Task: estimate the DFT (r2SCAN) result for Ba<sub>3</sub>SrPt<sub>3</sub>Si<sub>20</sub> [Pm-3n].
Answer: net spin moment 0.00 Bohr magnetons per atom

Q: What does DFT (r2SCAN) give for V<sub>2</sub>CuAl<sub>5</sub> [P4/mmm] (remark: the magnetic order is undecided)?
A: The net spin moment is 0.24 Bohr magnetons per atom.

Task: estimate the r2SCAN+rVV10 result for BaLaRhPd [Pmmn].
Answer: net spin moment 0.00 Bohr magnetons per atom

Q: What does DFT (r2SCAN) give for Ba<sub>6</sub>Ti<sub>3</sub>Te<sub>2</sub>O<sub>18</sub> [Imm2]?
A: The net spin moment is 0.00 Bohr magnetons per atom.

Q: What does DFT (r2SCAN) give for HfTiZn<sub>3</sub>Ga<sub>2</sub>Ge [Pmmm]?
A: The net spin moment is 0.00 Bohr magnetons per atom.

Task: estimate the r2SCAN+rVV10 result for Rb3BiO3 [P213].
Answer: net spin moment 0.00 Bohr magnetons per atom

Q: What does DFT (r2SCAN) give for La<sub>2</sub>Th<sub>3</sub>Ge<sub>3</sub>C [P6<sub>3</sub>/mcm] (remark: the magnetic order is undecided)?
A: The net spin moment is 0.08 Bohr magnetons per atom.

Task: estimate the r2SCAN+U result for Li4MoO5 [P-1].
Answer: net spin moment 0.00 Bohr magnetons per atom

Task: estimate the r2SCAN+U result for NaBa<sub>14</sub>GdNi<sub>16</sub>O<sub>32</sub> [Pm] (remark: the magnetic order is undecided).
Answer: net spin moment 0.11 Bohr magnetons per atom

Task: estimate the DFT (r2SCAN) result for Cu<sub>15</sub>Si<sub>4</sub> [I-43d].
Answer: net spin moment 0.00 Bohr magnetons per atom

Task: estimate the r2SCAN+rVV10 result for AgRh<sub>2</sub>Se<sub>4</sub> [Fd-3m].
Answer: net spin moment 0.00 Bohr magnetons per atom

Q: What does DFT (r2SCAN) give for YTcSi<sub>3</sub> [I4mm]?
A: The net spin moment is 0.00 Bohr magnetons per atom.

Task: estimate the DFT (r2SCAN) result for InBO3 [R3].
Answer: net spin moment 0.00 Bohr magnetons per atom

Q: What does DFT (r2SCAN) give for V<sub>2</sub>MoO<sub>8</sub> [Cm]?
A: The net spin moment is 0.00 Bohr magnetons per atom.

Q: What does r2SCAN+U give for Mg<sub>12</sub>Ni<sub>23</sub>VO<sub>36</sub> [Cm]?
A: The net spin moment is 0.07 Bohr magnetons per atom.

Task: estimate the DFT (r2SCAN) result for Mg<sub>3</sub>Sc<sub>6</sub>Zr<sub>2</sub>Te<sub>14</sub>Se<sub>2</sub> [R3m].
Answer: net spin moment 0.00 Bohr magnetons per atom